Calculated properties

Ti [P63/mmc], free-standing 1.11 nm thick (10-11) film, 10 atomic layers, both faces Ti-terminated and cut 0.37 Å above the next layer
functional: RPBE on rescaled r2SCAN geometries
remark: functionals differ widely on its moments
largest local magnetic moment on any atom: 0.92 μ_B
minimum atomic magnetic moment m$_{min}$ (negative when opposite to the largest moment): -0.92 μ_B
net total of the atom-resolved magnetic moments (10-atom cell): 0.00 μ_B

cubic Y$_{2}$O$_{3}$ [Ia$\bar{3}$], Hf$_{\mathrm{Y}}$–Zr$_{\mathrm{Y}}$ center, charge +1, spin 1/2, on the Y site with 6 O at a mean 2.28 Å and the Y site with 6 O at a mean 2.28 Å, about C1 symmetry, nucleus: Y with 6 O at 2.24 to 2.36 Å, 3.83 Å from the atom with the most spin
functional: PBEsol on HSE06 geometries
remark: hardly checked against measurements for such a metal; the isotropic part lacks core polarization
isotropic HFCC of ⁸⁹Y: -8.33 MHz
Y-89 axial HFCC b (A∥ = a$_{iso}$ + 2b): -1.66 MHz